{"compound": "WFe2Ir", "space_group": "#119", "method": "DFT-r2SCAN", "zz component of the Ir electric-field-gradient tensor in its principal axis system [×10²¹ V/m²]": -5.49, "Ir-site field-gradient asymmetry parameter": 0.00, "size of the Ir NMR quadrupolar coupling C_Q [MHz]": 108, "highest nuclear quadrupole resonance frequency of iridium [MHz]": 54.1}
{"compound": "Sr2AuIn7", "space_group": "#99", "method": "DFT-r2SCAN", "zz component of the Au electric-field-gradient tensor in its principal axis system [×10²¹ V/m²]": -12.6, "Au-site field-gradient asymmetry parameter": 0.00, "size of the Au NMR quadrupolar coupling C_Q [MHz]": 166, "highest nuclear quadrupole resonance frequency of gold [MHz]": 83.1}
{"compound": "Sr2PdAuAs2", "space_group": "#187", "method": "DFT-r2SCAN", "zz component of the Au electric-field-gradient tensor in its principal axis system [×10²¹ V/m²]": 39.3, "Au-site field-gradient asymmetry parameter": 0.00}
{"compound": "Rh2Ir3Pt2", "space_group": "Cmmm", "method": "DFT-r2SCAN", "zz component of the Pt electric-field-gradient tensor in its principal axis system [×10²¹ V/m²]": 2.07, "Pt-site field-gradient asymmetry parameter": 0.60}
{"compound": "YNiPt", "space_group": "#74", "method": "DFT-r2SCAN", "zz component of the Pt electric-field-gradient tensor in its principal axis system [×10²¹ V/m²]": -26.3, "Pt-site field-gradient asymmetry parameter": 0.26}
{"compound": "Ca3Pt2Au", "space_group": "Cmmm", "method": "DFT-r2SCAN", "zz component of the Pt electric-field-gradient tensor in its principal axis system [×10²¹ V/m²]": 2.26, "Pt-site field-gradient asymmetry parameter": 0.83, "zz component of the Au electric-field-gradient tensor in its principal axis system [×10²¹ V/m²]": -1.47, "Au-site field-gradient asymmetry parameter": 0.40, "size of the Au NMR quadrupolar coupling C_Q [MHz]": 19.4, "highest nuclear quadrupole resonance frequency of gold [MHz]": 9.95}
{"compound": "Zr2CoPt", "space_group": "Amm2", "method": "DFT-r2SCAN", "zz component of the Pt electric-field-gradient tensor in its principal axis system [×10²¹ V/m²]": 28.6, "Pt-site field-gradient asymmetry parameter": 0.22}
{"compound": "Rb2HgSe2", "space_group": "Ibam", "method": "r2SCAN+rVV10", "zz component of the Hg electric-field-gradient tensor in its principal axis system [×10²¹ V/m²]": -4.12, "Hg-site field-gradient asymmetry parameter": 0.69}
{"compound": "SrPt2In", "space_group": "#166", "method": "DFT-r2SCAN", "zz component of the Pt electric-field-gradient tensor in its principal axis system [×10²¹ V/m²]": 20.3, "Pt-site field-gradient asymmetry parameter": 0.00}
{"compound": "LaIr2Zn2", "space_group": "#123", "method": "DFT-r2SCAN", "zz component of the Ir electric-field-gradient tensor in its principal axis system [×10²¹ V/m²]": -28.9, "Ir-site field-gradient asymmetry parameter": 0.00}
{"compound": "RbNiIrCl6", "space_group": "#149", "method": "r2SCAN+U+rVV10", "zz component of the Ir electric-field-gradient tensor in its principal axis system [×10²¹ V/m²]": 1.80, "Ir-site field-gradient asymmetry parameter": 0.00, "size of the Ir NMR quadrupolar coupling C_Q [MHz]": 35.5, "highest nuclear quadrupole resonance frequency of iridium [MHz]": 17.8}
{"compound": "ScPt2Au", "space_group": "#139", "method": "DFT-r2SCAN", "zz component of the Pt electric-field-gradient tensor in its principal axis system [×10²¹ V/m²]": 16.7, "Pt-site field-gradient asymmetry parameter": 0.00, "zz component of the Au electric-field-gradient tensor in its principal axis system [×10²¹ V/m²]": -24.5, "Au-site field-gradient asymmetry parameter": 0.00, "size of the Au NMR quadrupolar coupling C_Q [MHz]": 324, "highest nuclear quadrupole resonance frequency of gold [MHz]": 162}
{"compound": "Ca3Ag3Au2", "space_group": "P-62m", "method": "DFT-r2SCAN", "zz component of the Au electric-field-gradient tensor in its principal axis system [×10²¹ V/m²]": 21.6, "Au-site field-gradient asymmetry parameter": 0.00, "size of the Au NMR quadrupolar coupling C_Q [MHz]": 286, "highest nuclear quadrupole resonance frequency of gold [MHz]": 143}
{"compound": "FePt", "space_group": "#51", "method": "DFT-r2SCAN", "zz component of the Fe electric-field-gradient tensor in its principal axis system [×10²¹ V/m²]": -3.70, "Fe-site field-gradient asymmetry parameter": 0.41, "zz component of the Pt electric-field-gradient tensor in its principal axis system [×10²¹ V/m²]": -6.65, "Pt-site field-gradient asymmetry parameter": 0.74}
{"compound": "HgCdS2", "space_group": "#166", "method": "r2SCAN+rVV10", "zz component of the Hg electric-field-gradient tensor in its principal axis system [×10²¹ V/m²]": -81.0, "Hg-site field-gradient asymmetry parameter": 0.00, "size of the Hg NMR quadrupolar coupling C_Q [MHz]": 758, "highest nuclear quadrupole resonance frequency of mercury [MHz]": 379}
{"compound": "La6AuTe5", "space_group": "#12", "method": "r2SCAN+rVV10", "zz component of the Au electric-field-gradient tensor in its principal axis system [×10²¹ V/m²]": -7.86, "Au-site field-gradient asymmetry parameter": 0.07, "size of the Au NMR quadrupolar coupling C_Q [MHz]": 104, "highest nuclear quadrupole resonance frequency of gold [MHz]": 52.0}
{"compound": "AuInGa", "space_group": "#129", "method": "DFT-r2SCAN", "zz component of the Au electric-field-gradient tensor in its principal axis system [×10²¹ V/m²]": 1.47, "Au-site field-gradient asymmetry parameter": 0.00, "size of the Au NMR quadrupolar coupling C_Q [MHz]": 19.5, "highest nuclear quadrupole resonance frequency of gold [MHz]": 9.73}
{"compound": "Gd2Pd3PtSn2", "space_group": "#156", "method": "DFT-r2SCAN", "zz component of the Pt electric-field-gradient tensor in its principal axis system [×10²¹ V/m²]": 2.21, "Pt-site field-gradient asymmetry parameter": 0.00}
{"compound": "Hf4NiAuP2", "space_group": "Pm", "method": "DFT-r2SCAN", "zz component of the Au electric-field-gradient tensor in its principal axis system [×10²¹ V/m²]": 28.1, "Au-site field-gradient asymmetry parameter": 0.96}
{"compound": "FeN2Se2", "space_group": "#12", "method": "r2SCAN+rVV10", "zz component of the Se electric-field-gradient tensor in its principal axis system [×10²¹ V/m²]": -11.1, "Se-site field-gradient asymmetry parameter": 0.65}
{"compound": "NdAu3Al7", "space_group": "#167", "method": "DFT-r2SCAN", "zz component of the Au electric-field-gradient tensor in its principal axis system [×10²¹ V/m²]": -6.41, "Au-site field-gradient asymmetry parameter": 0.79, "size of the Au NMR quadrupolar coupling C_Q [MHz]": 84.8, "highest nuclear quadrupole resonance frequency of gold [MHz]": 46.6}
{"compound": "HgAl2O4", "space_group": "#82", "method": "DFT-r2SCAN", "zz component of the Hg electric-field-gradient tensor in its principal axis system [×10²¹ V/m²]": 22.9, "Hg-site field-gradient asymmetry parameter": 0.00, "size of the Hg NMR quadrupolar coupling C_Q [MHz]": 214, "highest nuclear quadrupole resonance frequency of mercury [MHz]": 107}
{"compound": "BaPtCuGa", "space_group": "R3m", "method": "DFT-r2SCAN", "zz component of the Pt electric-field-gradient tensor in its principal axis system [×10²¹ V/m²]": 30.4, "Pt-site field-gradient asymmetry parameter": 0.00}
{"compound": "Ca8PtZn2", "space_group": "#8", "method": "DFT-r2SCAN", "zz component of the Pt electric-field-gradient tensor in its principal axis system [×10²¹ V/m²]": 5.98, "Pt-site field-gradient asymmetry parameter": 0.85}